Within SevenNet-l3i5 (machine-learned potential), BaTi2O5 [C2/m] (+2.25% shear strain between [100] and [010]) is found to have an E_strain of -0.214 meV per atom and a stress in shear of 1.592 GPa.
Within r²SCAN, CsRbHgTe [P-43m] is found to have a m_e* of 0.36 m0.
Within TASK, tetragonal Mg7MnO8 [P4/mmm] (uniaxially strained by +1% along [110]) is found to have a lowest photon energy hν with α ≥ 10 μm⁻¹ of 7.077 eV, a power reflection coefficient at 589 nm of 5.870 %, an optical constant n at 589 nm of 1.639, an Im(ñ) at 589 nm of 0.000, an optical constant n at 193 nm of 1.819 and an Im(ñ) at 193 nm of 0.060.
LiIn5S4Se4 [P-42m] (-1% uniaxial strain along [110]) was studied in r²SCAN (remark: doubtful), where its hole conductivity effective mass (directional harmonic mean) equals 0.539 m0.
Within PBEsol, orthorhombic Sr2CoO3H [Immm] is found to have a formation enthalpy of -1.9 eV/atom.
AgLi2LaBi2 [P-3m1] was studied in optB88-vdW, where its compression modulus equals 45 GPa.
Within GW (G0W0@r2SCAN), rhombohedral La2CdPtO6 [R-3] (uniaxially strained by +2.4% along [1-100]) is found to have a calculated minimum vertical band gap of 3.367 eV.
Within HSE06, trigonal Cs2PdTeO6 [P-3m1] is found to have an atomic volume of 20 A^3/atom.